Relaxed structures from a DFT study of an ordered monolayer of the alcohol C10H5F17O (R-OH → RO* + H*, R = 1H,1H,2H,2H-perfluorodecyl, H* on a surface anion) on bare monoclinic ZrO2(-111)

They can include metastable forms, forms that only their symmetry keeps from distorting, and reference structures, such as a clean host or a free molecule. Many lattices were held, and may come from another functional. Learned potentials proposed many of the starting structures, and made any amorphous part.

A slab (30 C, 51 F, 15 H, 51 O and 24 Zr atoms), relaxed in rev-vdW-DF2 with the first 24 atoms held:
171
Lattice="-4.9808 11.1149 0 -6.3199 -3.705 0 0 0 42" pbc="T T F"
O -3.968 3.232 1
O -9.618 6.937 1
O -1.288 0.442 1.446
O -6.939 4.147 1.446
O -7.534 0.532 1.537
O -6.865 7.942 1.537
O -3.738 0.659 1.927
Zr -2.443 2.347 1.899
O -9.388 4.364 1.927
Zr -8.093 6.052 1.899
O -4.52 -1.678 2.142
O -3.85 5.732 2.142
Zr -2.488 -1.106 2.155
Zr -8.139 2.599 2.155
Zr -5.731 -3.352 2.428
Zr -5.663 0.128 2.431
Zr -5.062 4.058 2.428
Zr -4.994 7.538 2.431
O -6.094 2.143 2.948
O -5.424 9.553 2.948
O -6.882 -1.448 3.149
O -6.212 5.962 3.149
O -3.377 3.098 3.498
O -9.028 6.803 3.498
O -2.543 -0.739 4.147
O -8.22 2.965 4.152
O -5.277 0.199 4.515
O -4.592 7.624 4.538
O -6.07 -3.402 4.75
O -5.408 4.027 4.752
Zr -6.442 2.074 5.074
Zr -5.742 9.473 5.069
O -7.724 0.459 5.247
O -7.049 7.879 5.205
Zr -6.59 -1.406 5.288
Zr -5.927 6.027 5.343
Zr -3.384 3.561 5.514
Zr -9.009 7.276 5.507
O -2.219 1.716 5.595
O -7.873 5.434 5.608
Zr -3.525 0.16 5.77
Zr -9.164 3.853 5.827
O -4.512 -1.819 6.084
O -3.875 5.576 6.132
O -4.675 1.973 6.289
O -10.31 5.694 6.36
O -1.763 -0.784 6.679
O -7.441 2.935 6.667
O -6.538 -0.972 7.336
O -5.877 6.583 7.401
O -8.645 7.396 7.646
O -3.051 3.59 7.674
O -3.847 0.062 7.9
O -9.538 3.729 7.979
Zr -4.772 -1.923 8.242
Zr -4.179 5.477 8.281
O -6.076 -3.483 8.548
Zr -1.742 -0.388 8.644
Zr -4.28 2.029 8.582
O -5.405 3.86 8.579
Zr -9.869 5.797 8.57
O -6.255 1.429 8.708
Zr -7.447 3.258 8.706
Zr -7.572 -0.152 8.839
O -7.798 5.271 8.958
Zr -6.979 7.283 9.013
O -5.491 8.932 9.073
O -2.214 1.621 9.236
O -8.711 1.635 9.381
O -7.981 9.208 9.366
O -5.882 -0.977 9.942
O -5.326 6.245 10.009
O -9.038 6.786 10.313
H -5.38 -0.304 10.45
H -5.652 5.469 10.514
O -4.575 2.039 10.703
O -6.821 3.268 10.945
H -5.983 2.653 10.998
H -2.946 3.313 11.049
H -4.748 -2.514 11.109
C -9.724 7.521 11.318
H -10.784 7.199 11.365
H -8.78 3.44 11.514
C -3.701 2.71 11.597
H -2.285 1.097 11.944
C -7.847 3.032 11.934
H -7.999 1.95 12.077
F -6.772 7.477 12.125
H -4.279 3.434 12.2
C -2.969 1.734 12.528
C -9.109 7.263 12.686
F -7.879 9.323 12.665
H -8.953 6.183 12.821
F -7.537 -0.408 12.912
C -7.795 7.972 12.933
H -3.697 1.091 13.048
H -6.929 4.632 13.068
C -7.551 3.744 13.259
H -9.8 7.599 13.473
C -2.173 2.511 13.556
F -5.817 2.166 13.655
H -8.489 4.08 13.728
F -0.54 0.849 13.875
F -3.004 3.37 14.24
C -6.862 2.841 14.263
F -5.067 7.19 14.34
F -5.552 9.345 14.33
C -7.374 7.803 14.423
C -1.411 1.632 14.597
F -7.746 1.887 14.717
F -7.601 6.491 14.754
C -5.912 8.136 14.851
F -5.874 -0.671 15.042
F -5.419 4.539 15.061
F -2.313 0.811 15.216
F -8.218 8.588 15.164
C -6.314 3.601 15.507
C -6.905 -1.298 15.688
F -4.769 1.861 16.052
F -7.379 4.248 16.075
F -5.651 -3.237 16.308
F -7.709 -0.366 16.265
F -9.87 5.289 16.372
C -5.783 8.197 16.427
C -5.641 2.74 16.626
F -3.857 6.812 16.658
F -6.287 9.399 16.826
C -6.318 -2.177 16.854
F -6.54 7.199 16.969
C -4.327 8.049 16.983
F -4.299 -0.902 17.091
F -3.762 4.118 17.081
F -6.626 2.041 17.257
F -1.04 1.06 17.6
C -4.855 3.586 17.692
C -5.344 -1.391 17.817
F -5.658 4.602 18.125
F -6.045 -0.353 18.355
F -3.744 1.639 18.494
F -9.012 7.848 18.466
C -4.233 8.219 18.546
F -8.288 5.258 18.594
C -4.387 2.758 18.943
F -8.662 3.082 18.852
F -4.678 9.466 18.876
C -4.747 -2.234 18.999
C -9.121 4.332 19.147
F -5.049 7.293 19.13
F -2.735 -0.958 19.237
F -2.311 3.92 19.199
F -5.49 2.391 19.656
F -5.771 -2.73 19.753
C -3.415 3.533 19.901
C -3.794 -1.432 19.952
F -4.07 4.643 20.356
F -4.481 -0.386 20.496
F -2.197 1.638 20.692
C -9.032 4.492 20.702
F -7.464 7.809 20.712
C -2.912 2.713 21.137
F -7.731 4.381 21.06
F -9.49 5.698 21.099
C -8.183 8.866 21.149
F -3.417 7.235 21.333
F -7.21 0.28 21.478
F -7.36 9.685 21.845
F -3.978 2.272 21.865
F -9.157 8.432 21.975
C -1.981 3.507 22.115
F -2.641 4.537 22.686
F -1.576 2.66 23.089

A slab (30 C, 51 F, 15 H, 51 O and 24 Zr atoms), relaxed in rev-vdW-DF2 with the first 24 atoms held:
171
Lattice="-4.9808 11.1149 0 -6.3199 -3.705 0 0 0 42" pbc="T T F"
O -3.968 3.232 1
O -9.618 6.937 1
O -1.288 0.442 1.446
O -6.939 4.147 1.446
O -7.534 0.532 1.537
O -6.865 7.942 1.537
O -3.738 0.659 1.927
Zr -2.443 2.347 1.899
O -9.388 4.364 1.927
Zr -8.093 6.052 1.899
O -4.52 -1.678 2.142
O -3.85 5.732 2.142
Zr -2.488 -1.106 2.155
Zr -8.139 2.599 2.155
Zr -5.731 -3.352 2.428
Zr -5.663 0.128 2.431
Zr -5.062 4.058 2.428
Zr -4.994 7.538 2.431
O -6.094 2.143 2.948
O -5.424 9.553 2.948
O -6.882 -1.448 3.149
O -6.212 5.962 3.149
O -3.377 3.098 3.498
O -9.028 6.803 3.498
O -2.545 -0.712 4.135
O -8.202 2.984 4.152
O -5.283 0.205 4.519
O -4.585 7.624 4.527
O -6.073 -3.395 4.74
O -5.402 4.034 4.752
Zr -6.436 2.076 5.084
O -7.046 7.874 5.147
Zr -5.75 9.482 5.055
O -7.732 0.466 5.227
Zr -6.589 -1.41 5.313
Zr -5.918 6.035 5.32
Zr -3.376 3.569 5.514
Zr -9.008 7.308 5.501
O -7.849 5.449 5.647
O -2.212 1.717 5.655
Zr -3.547 0.148 5.775
Zr -9.144 3.865 5.805
O -4.516 -1.813 6.093
O -3.867 5.597 6.126
O -4.674 1.991 6.3
O -10.296 5.694 6.314
O -1.848 -0.866 6.639
O -7.431 2.939 6.69
O -6.484 -0.83 7.33
O -5.84 6.658 7.393
O -8.577 7.403 7.626
O -3.04 3.64 7.685
O -3.85 0.088 7.921
O -9.488 3.797 7.962
O -6.158 -3.436 8.074
Zr -4.758 -1.958 8.318
Zr -4.136 5.52 8.271
O -5.41 3.936 8.545
Zr -9.889 5.858 8.475
Zr -1.737 -0.316 8.571
Zr -4.263 2.065 8.575
Zr -7.433 3.347 8.732
Zr -7.54 -0.092 8.82
O -6.232 1.505 8.794
Zr -6.914 7.347 8.968
O -5.432 9.037 9.099
O -2.184 1.668 9.208
O -7.873 5.39 9.202
O -7.892 9.244 9.311
O -8.687 1.71 9.372
O -5.896 -1.01 9.953
O -5.269 6.313 9.99
O -9.519 7.34 10.024
H -5.378 -0.407 10.526
H -5.605 5.553 10.511
O -4.503 2.152 10.703
O -6.767 3.307 10.948
H -5.899 2.72 10.982
H -2.849 3.39 11.054
C -10.189 7.421 11.269
H -4.759 10.459 11.284
H -5.567 -2.665 11.441
H -8.73 3.358 11.531
C -3.609 2.79 11.597
F -7.022 7.523 11.821
H -2.204 1.157 11.914
C -7.77 3.003 11.937
H -7.861 1.913 12.07
H -4.17 3.513 12.218
H -8.912 5.966 12.239
F -3.365 -1.91 12.419
C -9.295 6.983 12.42
C -2.884 1.787 12.51
C -8.09 7.878 12.661
F -7.427 -0.394 12.917
H -3.618 1.141 13.018
H -6.889 4.616 13.07
C -7.494 3.718 13.264
H -9.891 6.956 13.345
C -2.085 2.544 13.55
F -5.727 2.177 13.662
H -8.436 4.039 13.735
F -0.414 0.92 13.919
F -5.279 7.228 13.998
F -5.857 9.363 13.976
C -7.607 7.748 14.142
F -2.908 3.42 14.223
C -6.781 2.839 14.268
F -7.763 6.432 14.498
C -6.146 8.145 14.523
C -1.346 1.662 14.608
F -7.644 1.875 14.741
F -8.459 8.506 14.898
F -5.35 4.563 15.04
F -5.924 -0.543 15.171
F -2.251 0.803 15.17
C -6.243 3.628 15.497
C -6.924 -1.27 15.756
F -7.316 4.282 16.04
F -10.049 5.302 15.992
F -4.641 1.961 16.065
C -5.974 8.226 16.097
F -5.658 -3.227 16.342
F -4.046 6.839 16.324
F -1.481 3.281 16.36
F -6.471 9.431 16.496
C -5.569 2.787 16.63
C -4.507 8.083 16.633
F -6.716 7.231 16.667
C -6.315 -2.17 16.9
F -4.272 -0.939 17.097
F -6.539 2.033 17.223
F -3.793 4.272 17.184
F -1.029 1.06 17.653
C -4.86 3.639 17.743
C -5.321 -1.392 17.844
F -5.741 4.577 18.2
F -8.445 5.27 18.232
C -4.401 8.28 18.195
F -5.995 -0.33 18.369
F -3.695 1.695 18.495
F -8.862 3.106 18.532
F -9.001 7.846 18.505
F -4.813 9.543 18.507
C -9.295 4.372 18.801
F -5.237 7.384 18.796
C -4.726 -2.226 19.031
C -4.361 2.788 18.969
F -2.715 -0.942 19.231
F -2.276 3.925 19.261
F -5.451 2.375 19.679
F -5.749 -2.708 19.795
C -3.406 3.569 19.939
C -3.761 -1.419 19.967
F -4.058 4.697 20.348
C -9.203 4.563 20.354
F -4.443 -0.375 20.518
F -7.912 4.381 20.718
F -9.585 5.806 20.718
F -7.379 7.85 20.701
F -2.339 1.615 20.809
F -3.649 7.372 21.007
C -2.952 2.769 21.206
C -8.122 8.884 21.153
F -7.093 0.053 21.485
F -7.318 9.718 21.852
F -4.041 2.462 21.967
F -9.081 8.416 21.978
C -1.936 3.524 22.129
F -2.446 4.7 22.556
F -1.683 2.744 23.203

A slab (30 C, 51 F, 15 H, 51 O and 24 Zr atoms), relaxed in rev-vdW-DF2 with the first 24 atoms held:
171
Lattice="-11.9703 0 0 -0.6695 -7.4099 0 0 0 42" pbc="T T F"
O -4.637 -4.178 1
O -10.288 -0.473 1
O -1.958 -6.968 1.446
O -7.608 -3.263 1.446
O -8.204 -6.878 1.537
O -1.884 -3.173 1.537
O -4.408 -6.751 1.927
Zr -3.112 -5.063 1.899
O -10.058 -3.046 1.927
Zr -8.762 -1.358 1.899
O -10.84 -5.383 2.142
O -4.52 -1.678 2.142
Zr -8.808 -4.81 2.155
Zr -2.488 -1.106 2.155
Zr -6.333 -7.282 2.431
Zr -12.051 -7.057 2.428
Zr -11.983 -3.577 2.431
Zr -5.731 -3.352 2.428
O -6.763 -5.267 2.948
O -0.444 -1.562 2.948
O -1.232 -5.153 3.149
O -6.882 -1.448 3.149
O -4.047 -4.312 3.498
O -9.697 -0.607 3.498
O -8.867 -4.439 4.141
O -2.552 -0.732 4.141
O -5.937 -7.199 4.525
O -11.593 -3.49 4.526
O -6.069 -3.386 4.745
O -12.402 -7.093 4.759
Zr -7.087 -5.336 5.051
Zr -0.77 -1.633 5.057
O -8.382 -6.944 5.208
O -2.073 -3.245 5.21
Zr -6.603 -1.393 5.327
Zr -0.935 -5.089 5.365
Zr -4.029 -3.83 5.523
Zr -9.689 -0.119 5.502
O -8.54 -1.979 5.609
O -2.884 -5.684 5.657
Zr -4.199 -7.252 5.77
Zr -9.847 -3.551 5.778
O -10.825 -5.523 6.082
O -4.546 -1.826 6.115
O -5.339 -5.401 6.326
O -10.984 -1.717 6.313
O -8.085 -4.485 6.644
O -1.829 -0.838 6.646
O -0.832 -4.526 7.395
O -6.563 -0.894 7.403
O -9.293 -0.056 7.637
O -3.672 -3.735 7.73
O -4.557 -7.333 7.881
O -10.171 -3.642 7.894
O -12.445 -7.198 8.255
Zr -11.105 -5.644 8.272
Zr -4.809 -1.907 8.275
Zr -4.923 -5.354 8.539
Zr -10.561 -1.62 8.504
Zr -8.07 -4.119 8.609
O -6.06 -3.522 8.571
Zr -1.767 -0.341 8.591
O -6.85 -5.941 8.989
Zr -1.906 -3.745 9.027
Zr -7.637 -0.145 8.969
O -2.896 -5.802 9.13
O -0.502 -2.116 9.098
O -8.494 -2.168 9.155
O -9.282 -5.643 9.342
O -3.022 -1.857 9.335
O -12.117 -4.783 9.915
O -5.936 -1.099 10.019
O -9.981 -0.391 10.173
H -5.383 -0.573 10.63
H -12.291 -5.287 10.729
O -4.776 -4.962 10.756
H -3.777 -4.628 10.975
O -2.521 -3.964 11.034
H -6.508 -3.883 11.184
H -9.777 -2.046 11.436
C -10.042 -0.968 11.465
C -5.652 -4.342 11.71
H -1.739 -2.182 11.786
H -11.07 -0.889 11.872
C -2.164 -3.14 12.138
H -8.023 -0.443 12.09
H -9.897 -6.54 12.213
H -5.107 -3.517 12.197
H -6.946 -5.986 12.333
C -9.067 -0.211 12.37
H -12.081 -3.706 12.688
H -3.062 -2.9 12.733
F -4.385 -0.026 12.682
C -6.176 -5.323 12.759
H -1.353 -4.979 12.825
C -1.148 -3.912 12.998
F -3.85 -5.672 13.285
C -5.107 -6.225 13.375
H -6.665 -4.738 13.556
F -9.306 -2.803 13.847
C -9.222 -0.427 13.862
F -7.315 -1.837 13.989
F -10.555 -0.396 14.214
C -8.62 -1.757 14.418
F -9.268 -6.793 14.513
C -1.245 -3.681 14.495
F -1.231 -6.012 14.827
C -5.37 -6.525 14.889
F -11.253 -4.925 14.862
F -2.562 -3.585 14.9
F -0.62 -2.509 14.867
F -6.715 -6.727 15.044
F -4.573 -1.479 15.024
F -2.664 -0.347 15.083
C -0.595 -4.876 15.26
C -3.961 -0.354 15.504
F -5.025 -5.395 15.577
F -8.684 -4.3 16.019
C -8.664 -1.911 15.981
F -6.72 -3.274 16.139
F -9.974 -1.867 16.36
C -8.024 -3.229 16.547
F -7.997 -0.859 16.536
C -0.65 -4.872 16.821
F -0.754 -7.251 17.025
F -10.722 -6.282 17.096
C -3.988 -0.379 17.081
F -1.957 -4.762 17.199
F -11.924 -3.79 17.274
F -4.193 -2.75 17.299
F -2.151 -1.857 17.327
F -3.9 -6.749 17.531
C -12.027 -6.171 17.483
F -5.284 -0.198 17.481
C -3.443 -1.699 17.737
C -8.055 -3.325 18.12
F -8.146 -5.71 18.209
F -6.146 -4.745 18.306
F -9.353 -3.231 18.532
F -7.347 -2.275 18.628
C -7.448 -4.649 18.707
C -12.086 -6.2 19.052
F -11.527 -1.174 19.219
C -3.473 -1.708 19.311
F -9.52 -0.224 19.3
F -1.422 -6.095 19.434
F -11.389 -5.135 19.543
F -3.577 -4.09 19.525
F -1.573 -3.121 19.621
F -4.771 -1.586 19.719
C -10.824 -0.101 19.686
F -2.756 -0.643 19.774
C -2.887 -3.001 19.97
C -7.482 -4.735 20.273
F -7.512 -7.138 20.421
F -5.553 -6.142 20.575
F -8.776 -4.669 20.699
F -6.784 -3.687 20.799
C -6.867 -6.042 20.875
C -10.867 -0.144 21.252
C -2.941 -3.037 21.535
F -11.108 -2.531 21.508
F -9.065 -1.716 21.525
F -0.85 -7.378 21.678
F -10.761 -6.548 21.75
F -2.37 -4.194 21.943
C -10.347 -1.481 21.882
F -4.214 -3.002 21.985
F -2.257 -2.004 22.073
F -6.998 -5.991 22.22
F -10.407 -1.364 23.228

A slab (10 C, 17 F, 5 H, 25 O and 12 Zr atoms), relaxed in rev-vdW-DF2 with the first 12 atoms held:
69
Lattice="6.3199 3.705 0 -5.6504 3.705 0 0 0 42" pbc="T T F"
O -3.968 3.232 1
O 5.032 4.147 1.446
O -1.214 4.237 1.537
Zr -2.443 2.347 1.899
O 2.582 4.364 1.927
O 1.8 2.027 2.142
Zr 3.832 2.599 2.155
Zr 0.589 0.353 2.428
Zr 0.657 3.833 2.431
O 0.226 5.848 2.948
O -0.562 2.257 3.149
O -3.377 3.098 3.498
O 3.779 3.006 4.142
O 1.054 3.924 4.52
O 0.246 0.325 4.739
O -1.404 4.17 5.141
Zr -0.108 5.782 5.062
Zr -0.27 2.313 5.328
Zr -3.364 3.616 5.501
O -2.196 1.735 5.698
Zr 2.788 3.858 5.787
O 1.788 1.915 6.108
O 1.667 5.71 6.3
O 4.465 2.831 6.663
O -0.13 3.032 7.35
O -2.937 3.726 7.615
O 2.491 3.826 7.946
O 0.147 0.318 8.035
Zr 1.553 1.789 8.335
Zr 2.079 5.885 8.462
Zr 4.578 3.416 8.604
Zr -1.214 3.683 8.862
O 0.202 5.343 9.028
O -2.224 1.73 9.217
O -2.254 5.524 9.34
O 0.375 2.667 9.975
O -4.111 3.644 10.044
H 0.143 1.972 10.62
F 5.23 3.573 11.284
H -2.697 2.996 11.448
C -3.675 3.526 11.373
H 1.456 5.434 11.704
H -3.539 4.527 11.819
C 1.654 6.398 12.202
C 0.328 7.082 12.451
F 2.916 3.259 12.713
F -0.803 5.042 12.855
F -0.152 0.938 12.971
H 2.095 6.187 13.19
C -0.572 6.265 13.433
C 3.693 3.172 13.835
F 0.768 3.206 14.347
F 3.895 4.433 14.325
F -3.03 4.819 14.363
F 0.161 6.078 14.576
C 2.911 2.331 14.917
C 1.577 2.988 15.423
F 0.538 0.893 15.949
F -1.388 2.884 15.865
F 1.88 4.186 16.004
F -1.939 5.849 16.003
C 0.796 2.123 16.482
C -0.566 2.743 16.946
F -0.336 3.97 17.497
F 4.683 4.371 17.539
F 1.585 1.969 17.585
C -1.349 1.899 18.008
F -2.511 2.54 18.276
F -0.645 1.78 19.153

A slab (10 C, 17 F, 5 H, 25 O and 12 Zr atoms), relaxed in rev-vdW-DF2 with the first 12 atoms held:
69
Lattice="6.3199 3.705 0 -5.6504 3.705 0 0 0 42" pbc="T T F"
O -3.968 3.232 1
O 5.032 4.147 1.446
O -1.214 4.237 1.537
Zr -2.443 2.347 1.899
O 2.582 4.364 1.927
O 1.8 2.027 2.142
Zr 3.832 2.599 2.155
Zr 0.589 0.353 2.428
Zr 0.657 3.833 2.431
O 0.226 5.848 2.948
O -0.562 2.257 3.149
O -3.377 3.098 3.498
O 3.776 2.99 4.15
O 1.058 3.924 4.53
O 0.246 0.312 4.755
Zr -0.128 5.785 5.099
O -1.418 4.174 5.155
Zr -0.266 2.323 5.293
Zr -3.362 3.594 5.494
O -2.211 1.742 5.651
Zr 2.851 3.829 5.817
O 1.775 1.902 6.091
O 1.66 5.678 6.332
O 4.514 2.864 6.716
O -0.194 2.938 7.322
O -3.049 3.712 7.628
O 2.456 3.771 7.979
Zr 1.503 1.815 8.258
O 0.189 0.234 8.432
Zr 1.99 5.805 8.408
Zr 4.509 3.383 8.916
Zr -1.274 3.631 8.857
O 0.142 5.221 9.033
O -2.384 1.807 9.192
O -2.396 5.395 9.384
O 0.26 2.54 9.95
H -0.107 1.769 10.441
F -4.272 3.241 10.812
O 4.926 3.571 10.889
H -0.418 5.334 11.568
F -1.952 3.14 11.901
F 2.172 5.04 11.943
C -0.523 6.374 11.938
C 2.018 6.39 12.112
H 4.256 2.691 12.619
C -3.011 3.283 12.765
C 0.715 6.736 12.783
F -3.242 4.621 12.946
H 0.034 0.404 12.998
H 0.689 6.195 13.744
F -0.177 2.616 13.877
F 3.847 5.016 14.009
C -2.557 2.667 14.128
F -1.104 4.549 14.454
C -1.161 3.195 14.627
F -3.501 2.966 15.078
F 1.185 4.103 15.843
F 1.305 1.909 16.144
C -0.871 2.895 16.137
F -1.261 1.62 16.425
C 0.647 3.045 16.52
F -1.6 3.766 16.894
F 3.23 3.556 17.721
C 0.87 3.281 18.053
F 0.592 4.584 18.337
C 2.323 2.981 18.546
F 2.548 1.652 18.592
F 0.022 2.479 18.763
F 2.481 3.488 19.787

A slab (10 C, 17 F, 5 H, 25 O and 12 Zr atoms), relaxed in rev-vdW-DF2 with the first 12 atoms held:
69
Lattice="6.3199 3.705 0 -5.6504 3.705 0 0 0 42" pbc="T T F"
O -3.968 3.232 1
O 5.032 4.147 1.446
O -1.214 4.237 1.537
Zr -2.443 2.347 1.899
O 2.582 4.364 1.927
O 1.8 2.027 2.142
Zr 3.832 2.599 2.155
Zr 0.589 0.353 2.428
Zr 0.657 3.833 2.431
O 0.226 5.848 2.948
O -0.562 2.257 3.149
O -3.377 3.098 3.498
O 3.777 2.998 4.136
O 1.053 3.923 4.523
O 0.247 0.33 4.745
Zr -0.099 5.785 5.053
O -1.401 4.171 5.151
Zr -0.273 2.323 5.349
Zr -3.359 3.614 5.504
O -2.198 1.735 5.685
Zr 2.791 3.864 5.774
O 1.787 1.915 6.109
O 1.666 5.712 6.298
O 4.479 2.841 6.639
O -0.175 2.999 7.403
O -2.922 3.703 7.63
O 2.488 3.827 7.914
O 0.179 0.289 8.065
Zr 1.566 1.784 8.307
Zr 2.089 5.862 8.464
Zr 4.596 3.411 8.569
Zr -1.251 3.652 8.962
O 0.239 5.372 9.149
O -2.176 1.66 9.206
O -2.239 5.549 9.299
O 0.454 2.629 9.945
O -3.827 3.579 10.051
H 0.918 3.064 10.681
C -4.378 3.614 11.344
H 0.996 6.737 11.39
H 1.019 0.946 11.63
F -1.324 3.846 11.558
H 3.212 5.707 12.072
C -3.435 3.005 12.39
C -2.202 3.839 12.654
F -2.515 5.153 12.897
F 0.864 3.544 13.047
H -3.969 2.91 13.351
F -1.237 1.948 13.72
C -1.377 3.305 13.869
C 0.055 3.905 14.096
F -0.043 5.265 14.114
F 3.027 3.672 14.698
F -2.131 3.552 14.986
F 0.899 2.041 15.293
C 0.76 3.395 15.411
C 2.171 4.016 15.703
F 2.05 5.377 15.731
F 4.993 2.976 16.392
F -0.026 3.677 16.492
F -1.753 1.415 16.791
C 2.785 3.56 17.084
C 4.32 3.842 17.203
F 2.589 2.221 17.259
F 2.141 4.232 18.081
F -0.057 0.119 18.554
C 4.919 3.687 18.638
F -1.014 6.17 19.141
F 4.442 4.633 19.473
